Calculated properties

With DFT-LDA, we obtain for an antiparallel bilayer of H-WTe2 on SnS2 sliding from AbC AcA to AbC BaB stacking (atomic planes listed from the bottom, A/B/C for anions, layers strained to share one in-plane unit cell) (remark: not checked against measurements; rough, as the gap is nearly or fully closed; the LDA lacks long-range dispersion) an interlayer binding energy (in AbC AcA stacking) of 14.56 meV/Å².
With harmonic transition-state theory on optB88-vdW//rev-vdW-DF2, we obtain for the reaction SiF* → F* + Si* on Si-terminated tetragonal WSi2(112) precovered with 4.8 Cl per nm² (1.24 nm² cell) (remark: the same calculation in rev-vdW-DF2 missed its lab check on clean surfaces' barriers; the surface itself rearranges; the layer rearranges into a higher form than its reference, and a lower one may exist) a lg(k_rev/s⁻¹) at 300 °C, site-normalised, unit coverages of 0.9.
Calculations on a surface Ti atom (bonded to H and 9 Ti, and to O of the adsorbate; 0.1 Å above the adsorbate-free surface's top heavy atom; one of 2 alike) beside reacted EtOH (split into C2H5O (on Ti) and H (on Ti)) on adsorbate-free Ti (0001) facet (coverage 0.84 × 10¹⁴ cm⁻²) with PBEsol ΔSCF on r2SCAN+rVV10 geometries (remark: its lab check passed, but had no case like this; other products may be lower) yield a Ti 2p3/2 core-level binding energy (CLBE, Fermi-level reference, aligned to one measured peak) of 453.92 eV and an EB(Ti 2p3/2) − EB(substrate Ti 2p3/2) of 0.18 eV.
With rev-vdW-DF2, we obtain for solid Ti2(C8H14NO2)2(OiPr)6 (C8H14NO2 has SMILES COCCN=C(C)C=C(C)[O-]) (molecular solid of P1̄ symmetry, primitive cell containing 1 formula unit, packing assumed from the corresponding zirconium compound) a dens. of 1.280 g/cc and a frequency of the lowest optical mode at the Γ point of 36 cm^-1.
Calculations on a V_{Mg}-Sc_{Mg} pair in MgO (in the lowest-energy configuration along its migration path) with HSE06 hybrid DFT (remark: not checked against measurements) yield a relaxation volume in charge state -1 with the Fermi level at the valence band maximum of 5.6 Å^3 and a relaxation volume of the defect with charge -1, electron chemical potential at the CBM of -4.8 Å^3.
Calculations on the reaction O-H* + SiH2Cl2 → O-SiH2Cl* + HCl (first ligand exchange) on chlorinated alpha-Al₂O₃(0001), terminal Cl at 5.1 per nm² and bridging OH at 5.1 per nm² (cell area 1.37 nm²) with r2SCAN+rVV10 yield a new Si-O bond length in the product of 1.68 angstrom.
Calculations on a Si dangling bond (backed by two Si and one O) near the interface of HfO2 on Si(001) (0.4 Å into the Si from interface 1, the upper (001) face of Si against HfO2, total charge 0, reaction: Si• + H2S → Si-SH + H) with HISS + transition-state theory with a kT/h prefactor (remark: one path at one site in one model; the bonds that change differ from those named; the released atom ends up bonded, not free; not checked against measurements) yield a zero-point-corrected log10 of the reverse reaction rate in s⁻¹ at 125 °C of 7.1 and a zero-point-corrected log10 of the reverse reaction rate in s⁻¹ at 400 °C of 9.7.
Calculations on the etch step (*O)2Si(OH)2 + H2O(g) + H2O(g) → (*O)Si(OH)3 + *OH + H2O(g) (H2O breaking the Si-O back bond, with a second H2O as the proton's relay; once the site has reacted with 1 H2O) on NH₂/OH/NH-terminated a-Si₂N₂O (1.7, 3.4 and 3.4 groups/nm², respectively) (surface Si with pre-reaction bonds to O of 1.61, 1.62, 1.64 and 1.65 Å, of which the 1.65 Å one breaks, lateral cell area 1.18 nm²) with r2SCAN+rVV10 (remark: one patch of a glass that a learned potential made; one site of one small amorphous model; the reference surface relaxed to a lower form; the surface is metastable, as it has a lower form; so low a frequency is only rough) yield a lower limit for the imaginary reaction-coordinate frequency of the activated complex of 95 cm^-1.
With rev-vdW-DF2, we obtain for bond scission in SiF₃* yielding SiF₂* + F* on Si-terminated HfSi(210) (axes chosen so that b < c < a) a Si-F bond length in the transition state (breaking bond) of 2.41 angstrom, a TS imaginary mode frequency with a frozen slab (absolute value) of 142 cm^-1, a transition-state net Bader charge of the adsorbate of -0.95 e and a ZPE correction to the forward barrier of -0.02 eV.
With r2SCAN+rVV10, we obtain for a slab model of the antipolar orthorhombic Pbca Hf₀.₅Zr₀.₅O₂ (100) surface (free-standing, 6 cation layers) (indices based on a 10.0 × 5.2 × 5.1 Å unit cell, layered Hf/Zr ordering, 1 adsorbed HF per face, 27 Å² surface cell) (remark: not checked against measurements) a mean effective coordination number CN_eff for cation plane 1 from the top surface and its counterpart from the bottom surface of 5.9, a mean effective coordination number CN_eff for cation plane 2 from the top surface and its counterpart from the bottom surface of 6.8 and a mean effective coordination number CN_eff for cation plane 3 from the top surface and its counterpart from the bottom surface of 6.9.
Calculations on a Si dangling bond (backed by three Si) near the interface of HfSiO4 on Si(001) (0.5 Å into the Si from interface 2, the lower (001) face of Si against HfSiO4, total charge 0, reaction: Si-F + H2O → Si-OH + HF) with r2SCAN meta-GGA (remark: one path at one site in one model; an end point may not be fully relaxed; not checked against measurements) yield an EIS − [E(neutral passivated site) + E(H₂O, gas)] of -0.14 eV, a relative energy of the transition structure (zero: neutral passivated defect alone + gaseous H₂O) of 0.44 eV and a final-state energy relative to the isolated neutral passivated site and gas-phase H₂O of -0.17 eV.
With r2SCAN+rVV10 on rev-vdW-DF2 geometries, we obtain for an ordered monolayer of the carboxylic acid C7H6O2 (R-COOH → RCOO* + ½ H2, R = phenyl) on bare WC(0001), ending in W (3.42 molecules/nm², 1 per cell) (remark: this kind of calculation missed its lab check; such changes were mostly too negative) a ΔWF upon coating of -1.88 eV.
With DD-r2SCAN, we obtain for a V_{Zn}-V_{S} pair in sphalerite (ZnS) (minimum-energy configuration at every charge state) (remark: not checked against measurements) an E(0/-2) - E_VBM of 2.63 eV, a pressure coefficient of the energy separation from the VBM up to the (0/-2) level of -105 meV/GPa and a ∂(E_CBM − ε(0/-2))/∂P of 167 meV/GPa.
With B3LYP-D4/C-PCM, we obtain for the aqueous cleavage of the Si-O bond of Si(OSiH3)(OH)2-OSiH3 (a cluster model of SiO2) by H3PO4 (no further explicit waters, etchant at 1 mol/L, associative path) (remark: this method missed its lab check) a free energy difference at 25 °C between the two points that fix the ωB97M-V barrier (upper minus lower) of 83.8 kJ mol⁻¹.
With r2SCAN meta-GGA, we obtain for a Ti_{In}-Si_{In} pair in bixbyite In₂O₃ (charge +2, on the In site with 6 O at 2.13 to 2.23 Å, atom: Si with 4 O at 1.68 to 1.69 Å, part of the defect) a net Bader charge on Si in the ground state of 3.16 e.
With one-shot HSE06 on r2SCAN+rVV10 orbitals and geometries, we obtain for a free-standing Hf₀.₅Zr₀.₅O₂ slab (parent phase: monoclinic P21/c, orientation: (1̄11), cation layers: 6) (Sc-doped on Hf sites, 2 Sc and 1 O vacancy per 44 Å² cell, Hf and Zr alternating by plane, bare, dopants in the second cation layer) (remark: not checked against measurements; includes a move of the O vacancy to the surface; the k-mesh can miss a band edge) an ionisation energy at the face closer to the dopants of 6.90 eV, an ionisation energy of the far face of 7.57 eV, an EA (surface nearest the dopants) of 1.76 eV, a far-side electron affinity of 2.43 eV and a calculated bandgap energy (counting any surface states) of 5.1 eV.